Calculated properties

formula	system	method	remark	result
a-InZnO (In:Zn = 2:1)	In atom (bonded to 6 O; 3.80 Å from the defect) at an O vacancy (charge +2; the missing O was bonded to 3 In; nearest metals In at 2.1 Å, In at 2.5 Å, In at 2.8 Å, Zn at 3.0 Å and Zn at 3.3 Å)	LAK on r²SCAN geometries	such values missed their lab check, which had only other elements; a learned potential made the glass; includes a lasting rearrangement of the glass; the sign means little, as η is near 1	¹¹⁵In NQCC (C_Q) -173 MHz
amorphous In-Ga oxide (In:Ga = 3:1)	In atom (bonded to 6 O at 2.12 to 2.37 Å), defect-free, quenched sample 8	HSE06 on r²SCAN geometries	such values missed their lab check, which had only other elements; a learned potential made the glass	¹¹⁵In NQCC (C_Q) -141 MHz
amorphous In-Ga-Zn oxide (In:Ga:Zn = 3:1:1)	In atom (bonded to 6 O; 3.96 Å from the defect) at interstitial H (charge +1; as a hydroxyl; nearest metals Ga at 2.4 Å, In at 2.6 Å, Ga at 2.6 Å, In at 2.9 Å and In at 2.9 Å)	LAK on r²SCAN geometries	such values missed their lab check, which had only other elements; a learned potential made the glass; the sign means little, as η is near 1	¹¹⁵In NQCC (C_Q) -221 MHz
amorphous In-Zn oxide (In:Zn = 5:1)	In atom (bonded to 5 O; 3.39 Å from the defect) at an O vacancy holding one H (charge +1; as H on metal; the missing O was bonded to 3 In and 1 Zn; nearest metals In at 2.1 Å, In at 2.2 Å, In at 2.6 Å, Zn at 3.3 Å and In at 3.4 Å)	LAK on r²SCAN geometries	such values missed their lab check, which had only other elements; a learned potential made the glass	¹¹⁵In NQCC (C_Q) 262 MHz
amorphous In-Zn oxide (In:Zn = 1:1)	In atom (with a share of the trapped electrons; neighbours O at 2.13, 2.14, 2.19 and 2.33 Å; nearest metal In at 2.92 Å; 2.01 Å from the defect) at an O vacancy (charge 0; the missing O was bonded to 4 In; nearest metals In at 1.4 Å, In at 2.0 Å, In at 2.4 Å, In at 2.5 Å and Zn at 3.3 Å)	r2SCAN meta-GGA	such values missed their lab check, which had only other elements; a learned potential made the glass	¹¹⁵In NQCC (C_Q) -201 MHz; quadrupole asymmetry parameter η 0.62
a-InGaZnO (In:Ga:Zn = 2:1:1)	In atom (bonded to 5 O; to 6 O without the defect; 3.65 Å from the defect) at an O vacancy (charge +2; the missing O was bonded to 1 In and 2 Ga; nearest metals Ga at 1.7 Å, Ga at 2.2 Å, In at 2.3 Å, Zn at 3.1 Å and In at 3.3 Å)	LAK on r²SCAN geometries	such values missed their lab check, which had only other elements; a learned potential made the glass; includes a lasting rearrangement of the glass	¹¹⁵In NQCC (C_Q) 332 MHz
a-InGaZnO (In:Ga:Zn = 1:1:2)	In atom (bonded to 5 O; 3.51 Å from the defect) at interstitial H (charge +1; as a hydroxyl; nearest metals Zn at 2.3 Å, Zn at 2.4 Å, Ga at 2.8 Å, Zn at 3.1 Å and Ga at 3.2 Å)	LAK on r²SCAN geometries	such values missed their lab check, which had only other elements; a learned potential made the glass	¹¹⁵In NQCC (C_Q) 106 MHz
a-InGaO (In:Ga = 2:1)	In atom (bonded to 5 O; 3.78 Å from the defect) at an O vacancy holding two H (charge 0; as two H on metals; the missing O was bonded to 1 In and 2 Ga; nearest metals Ga at 1.9 Å, Ga at 2.0 Å, In at 2.5 Å, In at 3.1 Å and In at 3.3 Å)	r2SCAN meta-GGA	such values missed their lab check, which had only other elements; a learned potential made the glass	¹¹⁵In NQCC (C_Q) 301 MHz; quadrupole asymmetry parameter η 0.47